Simulation summary

SrCu2O2 (I41/amd), +1.5% biaxial strain in the (001) plane, other dimensions held
functional: rigid-ion Morse (force field)
remark: doubtful: it relaxed to a cell whose proportions differ from the given one's by over 8%
strain energy: 2.155 meV/atom
mean in-plane stress σ∥ (positive = tensile): 1.620 GPa

Si5C (I-4m2), +2.25% biaxial strain in the (001) plane, other dimensions held
functional: PET-OMAD-S (machine-learned potential)
strain energy: 12.30 meV/atom
mean in-plane stress σ∥ (positive = tensile): 5.098 GPa

ordered Mg0.75Zn0.25Te (P-43m, #215), +4.5% biaxial strain in the (111) plane
functional: r2SCAN+D3(BJ)-ATM
strain energy: 29.05 meV/atom
mean in-plane stress σ∥ (positive = tensile): 3.097 GPa

β-cristobalite SiO2 (I-42d), -2% uniaxial strain along [110]
functional: PBEsol
strain energy: 1.248 meV/atom
uniaxial stress (+ tensile, − compressive): -0.942 GPa

Y3ScO6 (R-3, #148), +1% uniaxial strain along [11-20]
functional: MACE-MPA-0 (machine-learned potential)
strain energy: 0.772 meV/atom
uniaxial stress (+ tensile, − compressive): 1.710 GPa

Ga4AlAs3Sb2 (R3m, #160), +1.2% biaxial strain in the (10-10) plane
functional: PBEsol
strain energy: 2.321 meV/atom
mean in-plane stress σ∥ (positive = tensile): 1.342 GPa

Hf2ZrTiO8 (Cmm2, #35), +2.4% biaxial strain in the (001) plane
functional: CHGNet 0.3.0 (machine-learned potential)
strain energy: 14.31 meV/atom
mean in-plane stress σ∥ (positive = tensile): 7.591 GPa

2H-WS2 (P63/mmc), +2% biaxial strain in the (0001) plane, other dimensions held
functional: GFN1-xTB (tight binding)
remark: doubtful: it relaxed to a cell whose proportions differ from the given one's by over 8%
strain energy: 10.01 meV/atom
mean in-plane stress σ∥ (positive = tensile): 4.513 GPa

ThTlInF6 (P-6), +3% biaxial strain in the (0001) plane, other dimensions held
functional: r²SCAN
strain energy: 10.07 meV/atom
mean in-plane stress σ∥ (positive = tensile): 2.853 GPa

Mg3CdTeS3 (R3m, #160), +1% uniaxial strain along [11-20], other dimensions held
functional: SCAN+rVV10
strain energy: 1.070 meV/atom
uniaxial stress (+ tensile, − compressive): 0.721 GPa

In2Al5As4Bi3 (R3m, #160), +1.6% uniaxial strain along [1-100]
functional: MACE-MPA-0 (machine-learned potential)
strain energy: 0.993 meV/atom
uniaxial stress (+ tensile, − compressive): 0.700 GPa

Al5As4Sb (I-4), -0.8% uniaxial strain along [001]
functional: GFN1-xTB (tight binding)
strain energy: 0.190 meV/atom
uniaxial stress (+ tensile, − compressive): -0.338 GPa

wurtzite MgSe (P63mc), -3% biaxial strain in the (10-10) plane
functional: BLYP
strain energy: 11.01 meV/atom
mean in-plane stress σ∥ (positive = tensile): -2.110 GPa

chalcopyrite CuGaS2 (I-42d), -2% uniaxial strain along [110]
functional: r²SCAN
strain energy: 2.541 meV/atom
uniaxial stress (+ tensile, − compressive): -2.193 GPa

BeGeN2 (I-42d, #122), -0.8% biaxial strain in the (100) plane
functional: TM
strain energy: 1.309 meV/atom
mean in-plane stress σ∥ (positive = tensile): -2.849 GPa

Cs2YbCl4 (I4/mmm, #139), +1.5% biaxial strain in the (001) plane
functional: PBEsol
strain energy: 2.181 meV/atom
mean in-plane stress σ∥ (positive = tensile): 0.741 GPa

InGaAl2N4 (I-4), +1.5% biaxial strain in the (001) plane
functional: MS0
strain energy: 3.793 meV/atom
mean in-plane stress σ∥ (positive = tensile): 3.451 GPa

ordered Hg0.5Zn0.5Te (P-4m2, #115), +3% biaxial strain in the (001) plane
functional: r²SCAN
strain energy: 8.237 meV/atom
mean in-plane stress σ∥ (positive = tensile): 1.396 GPa

Cs2SrMg2S4 (C2/m, #12), +1.6% biaxial strain in the (001) plane, other dimensions held
functional: MACE-MPA-0+D3(BJ) (machine-learned potential)
strain energy: 3.014 meV/atom
mean in-plane stress σ∥ (positive = tensile): 1.000 GPa

Cd2Zn3S2Te3 (R3m), +2.4% biaxial strain in the (0001) plane, other dimensions held
functional: Stillinger-Weber (force field)
strain energy: 13.06 meV/atom
mean in-plane stress σ∥ (positive = tensile): 3.037 GPa

3R-molybdenum(IV) selenide (R3m, #160), -1% uniaxial strain along [11-20]
functional: LDA
strain energy: 1.108 meV/atom
uniaxial stress (+ tensile, − compressive): -1.829 GPa

MgAg2Al2 (C2/m, #12), +2.4% biaxial strain in the (001) plane
functional: LDA
remark: doubtful
strain energy: 5.697 meV/atom

Al3GaC2O2 (Fmm2), +1.6% uniaxial strain along [010], other dimensions held
functional: PBEsol
strain energy: 2.484 meV/atom
uniaxial stress (+ tensile, − compressive): 4.278 GPa

Li3NbS3Te (R3m, #160), +2% biaxial strain in the (0001) plane, other dimensions held
functional: TM
strain energy: 0.587 meV/atom
mean in-plane stress σ∥ (positive = tensile): 0.522 GPa